DFT results

formula, symmetry, method, refractive index anisotropy (Δn), RI
Cs2Pd3Te4, Fmmm, "r²SCAN, of the electrons alone, at long wavelengths", 0.427, 2.898
LaCuOS, P4/nmm, "r²SCAN, of the electrons alone", 0.200, 2.589
ordered Sr0.5Ca0.5I0.5Br1.5, Pc, "r²SCAN, of the electrons alone, at long wavelengths", 0.007, 1.836
GeBrCl, Pnma, "r²SCAN, of the electrons alone, at long wavelengths", 0.340, 2.172
PbMg2F6, P-31m, "r²SCAN, of the electrons alone, at long wavelengths", 0.013, 1.530
AlOI, Pmmn, "r²SCAN, of the electrons alone", 0.299, 2.044
ZrCl4, P2_1/c, "r²SCAN, of the electrons alone, at long wavelengths", 0.047, 1.921
CsGaTe2, I4/mcm, "r²SCAN, of the electrons alone, at long wavelengths", 0.373, 2.461